Calculated properties

At the r2SCAN level, Y at the coincidence boundary between Cu (111) and Ru (0001) (most favourable solute site, one atom per 0.72 nm² of interface, 13:12 surface-cell matching, twisted by 16.1°, Ru lattice strained -2.7% and -2.7%) (remark: an idealized interface, with no sites tried inside the Ru) shows a d_min(Y-Ru) at the Y solute of 2.48 Å, a d_min(Y-Cu) at the Y solute of 2.70 Å, a Bader partial charge of the Y impurity atom of 1.51 e and an atomic volume of the Y solute (Voronoi) of 14.8 Å^3.